Zr₃Zn (Pm3̄n) was studied in GGA-PBEsol, where its V/N equals 19.9 A^3/atom.

Within MS1, InRhTe₂ (R3̄m) is found to have a V/N of 29.6 A^3/atom.